Br-covered Al(111) at a coverage of 14.5 Br atoms/nm², starting from the clean surface, removal of one surface atom as AlBr(g), 0.83 nm^2 surface supercell by rev-vdW-DF2//r²SCAN+rVV10 (remark: not checked against measurements; a rebuilt layer, which a real surface needn't reach; an upper bound) → E_rem, lowest value among the sites found, any ligands sourced from the surface 1.43 eV
amorphous mixed oxide of indium, gallium and zinc in the atomic proportions 1:3:6, O atom (bonded to 3 Ga; 3.13 Å from the defect) at an O vacancy (charge 0; the missing O was bonded to 1 Ga and 3 Zn; nearest metals Zn at 1.5 Å, Ga at 1.5 Å, Zn at 2.0 Å, Zn at 2.3 Å and Zn at 3.4 Å) by LAK on r²SCAN geometries (remark: such values missed their lab check; a learned potential made the glass) → electric quadrupole coupling constant C_Q of the O-17 nucleus 4.90 MHz
H-covered GaN(0001), reaction NH3(g) + H* → NH2* + H2(g) (exchange with a surface group; the molecule's H atom bonds to the surface group's H atom, and the rest of the molecule stays on the surface) at a surface Ga atom, H on three top atoms in four, 1.05 nm² cell by transition-state theory on ωB97M-V//r²SCAN+rVV10 (remark: not checked against measurements) → log10 of the gas-surface reaction rate in s⁻¹ per free site at a reactant gas pressure of 1 Torr and 700 °C 4.9, log10 of the gas-surface reaction rate in s⁻¹ per free site at a reactant gas pressure of 1 Torr and 900 °C 4.8, log10 of the gas-surface reaction rate in s⁻¹ per free site at a reactant gas pressure of 1 Torr and 1100 °C 4.8, common logarithm of the rate constant in s⁻¹ for the adsorbed reactant to cross the barrier at 700 °C 5.3, common logarithm of the rate constant in s⁻¹ for the adsorbed reactant to cross the barrier at 900 °C 6.8, common logarithm of the rate constant in s⁻¹ for the adsorbed reactant to cross the barrier at 1100 °C 7.9
Al substituting for Sn in free-standing monolayer 1T-SnS2 by dielectric-dependent range-separated hybrid r²SCAN (remark: one charge is never the lowest in HSE06 (negative U); such values missed their lab check) → donor level (+1/0) above Ev 1.71 eV, donor level (+1/0) below Ec 1.88 eV, ε(+1/0) vs. vacuum -6.32 eV, acceptor level (0/-1) above Ev 1.28 eV, acceptor level (0/-1) below Ec 2.31 eV, ε(0/-1) vs. vacuum -6.75 eV
gas-phase fragmentation of the IrO2H⁻ anion to IrO2⁻ and atomic hydrogen by ωB97M-V//ωB97X-D3(BJ) (remark: not checked against measurements) → dissociation energy D_0 1.92 eV
isolated Cu adatom at an Ti-alloyed B-type step edge on Cu(111) (Ti in alternate edge sites) by PBEsol (remark: the added element's arrangement is assumed) → step-foot site energy referenced to the terrace -0.764 eV
amorphous SiO2 with 4.1 OH per nm², reaction O-H* + SiMe2(nBu)(NMe2) → O-SiMe2(nBu)* + HNMe2 (SiMe2(nBu)(NMe2) = butyl(dimethylamino)dimethylsilane), 1.45 nm² cell by optB88-vdW//r²SCAN+rVV10 (remark: not checked against measurements; one patch of a glass that a learned potential made; the slab has a lower form) → reaction energy between isolated reactants and isolated products -1.33 eV
clean molybdenum (110) surface, reaction Mo(CO)6 → Mo(CO)6* (between the inhibitors) at a full inhibitor layer of C6H6 (bound by C6H6 → C6H5* + ½ H2; 2.6 per nm²), simulation cell cross-section 1.54 nm² by rev-vdW-DF2//r²SCAN+rVV10 (remark: not checked against measurements; the inhibitors move aside, over an unknown barrier; the top may be a constrained point on the way into the layer) → transition-state energy relative to the separated reactants 0.43 eV, energy barrier with respect to the adsorbed state 0.87 eV
the reaction AlH* → Al* + H* on Al/Ni-terminated NiAl(110) by RPBE//rev-vdW-DF2 → energy barrier for the surface reaction from the adsorbed initial state 0.70 eV
Si(100)-p(2×2) (clean, buckled dimers), S atom (in SH; bonded to H, and to Si of the surface) of reacted H2S (split into SH (on Si) and H (on Si)), areal coverage of 0.85 per square nanometer by r²SCAN ΔSCF on r²SCAN+rVV10 geometries (remark: not checked against measurements; other products may be lower) → S 2p3/2 CLS relative to S coordinated to 2 H in an isolated H2S molecule -3.04 eV, initial-state part of BE(S 2p3/2) − BE(2p3/2 of S bonded to 2 H in H2S gas) -0.01 eV, screening term in ΔEB(S 2p3/2) relative to S bound to 2 H in H2S(g) -3.03 eV
single Au adatom on a freestanding 1T-HfS2 monolayer by HSE06 (remark: depends on the cell's size; not checked against measurements) → binding energy of the free neutral atom to the sheet (positive if bound) 0.57 eV
Ag_W in WSi2(112) (tetragonal, Si-terminated, site depth 5.1 Å) by RPBE on rescaled rev-vdW-DF2 geometries (remark: the same calculation in rev-vdW-DF2 missed its lab check on pure metals) → substitutional energy of Ag at the W site (μ_Ag and μ_W from the pure solids) 3.24 eV
CH3NCH adsorbed on the Si-terminated NiSi2(111) surface by r²SCAN+rVV10//rev-vdW-DF2 (remark: the same calculation in rev-vdW-DF2 missed its lab check) → formation energy referenced to gas-phase CH4, NH3 and H2 2.67 eV
W65C35 in the amorphous state, melted and then quenched by PBEsol (remark: some light atoms bonded to each other; a learned potential made the glass) → electronic DOS N(εF) per atom 0.47 states/(eV atom)
gaseous Mo(CO)(N2), name: carbonyl(dinitrogen)molybdenum by r²SCAN-D4//ωB97X-D3(BJ) (remark: not checked against measurements; a ground state's spin is unsure) → adiabatic IP 6.74 eV, vertical electron affinity (VEA) 1.19 eV, EA_ad 1.51 eV, anion VDE 1.58 eV
amorphous In-Ga oxide (In:Ga = 1:1), In atom (with a share of the trapped electrons; neighbours O at 2.09, 2.18, 2.24 and 2.36 Å; nearest metal In at 2.98 Å; 1.72 Å from the defect) at an O vacancy (charge 0; the missing O was bonded to 3 In; nearest metals In at 1.7 Å, In at 1.9 Å, In at 2.6 Å, Ga at 3.4 Å and Ga at 3.5 Å) by LAK on r²SCAN geometries (remark: such values missed their lab check, which had only other elements; a learned potential made the glass) → C_Q(¹¹⁵In) 302 MHz, electric field gradient asymmetry parameter 0.35